Simulation summary

When mu-Ta7Ni6 is calculated with r²SCAN, the formation energy from the elements is -0.26 eV per atom.